Simulation summary

[r2SCAN+rVV10] clinopyroxene MgGeO₃, point defect Ca_Mg (site 2 of 2), 1-in-8 replacement (remark: doubtful: it includes the strain energy of another functional's geometry): substitutional energy = -0.45 eV